Q: What does GGA-PBE give for HgSeSnTe (space group P4/mmm)?
A: The mean density of states in a window of roughly ±0.2 eV centred on E_F is 0.343 states/eV per atom and the average Fermi velocity is 7.071 10⁵ m/s.